Simulation summary

formula & symmetry & theory & result \\
\hline
C11H10O4 & P-1 & r2SCAN+rVV10 & CBM effective mass 14.00 m_0 \\
CaAu₁₁In & C2/m & DFT (r2SCAN) & imaginary part of the interband dielectric function at 0.5 eV 99; imaginary part of the interband dielectric function at 0.75 eV 53; imaginary part of the interband dielectric function at 1 eV 41; imaginary part of the interband dielectric function at 1.25 eV 31; imaginary part of the interband dielectric function at 1.5 eV 21; imaginary part of the interband dielectric function at 2 eV 10 \\
monoclinic double perovskite Sr₂LuTaO₆ & - & DFT (r2SCAN) & energy above hull (E_hull) 0.0 meV per atom; crystal binding energy relative to isolated atoms 6.77 eV atom⁻¹; mass per unit volume 7.56 g/cm^3; formation energy per atom including spin-orbit coupling -3.479 eV atom⁻¹ \\
zinc aluminum selenide & Pm & r2SCAN+rVV10 & electron effective mass in a direction tilted 21 degrees from the c axis 0.18 m_0; effective mass of electrons along the crystallographic b axis 0.19 m_0; effective mass of electrons at an angle of 21° to the normal of the (100) plane 0.22 m_0 \\
Hf4Fe3Cu & P4/mmm & DFT (r2SCAN) & magnetic polarization J 0.047 T; spin polarization of the density of states at the Fermi level -9 % \\
HfZrAs₂Te₂ & Imm2 & DFT (r2SCAN) & Zr quadrupolar coupling constant CQ (absolute value) 19.8 MHz; highest Zr NQR frequency 5.34 MHz; principal EFG component Vzz at the As site 21.7 ×10²¹ V/m²; quadrupole asymmetry parameter for arsenic 0.18; As quadrupolar coupling constant CQ (absolute value) 163 MHz; highest As NQR frequency 82.2 MHz \\
Ti₂V₃W₂ & R3̄m & DFT (r2SCAN) & Bader volume averaged over Ti sites 10.7 Å³; Bader volume averaged over V sites 14.1 Å³; Bader volume averaged over W sites 21.4 Å³ \\
Pd6CuAl2 & P42/mnm & DFT (r2SCAN) & imaginary part of the interband dielectric function at 3 eV 9.1; imaginary part of the interband dielectric function at 5 eV 5.6 \\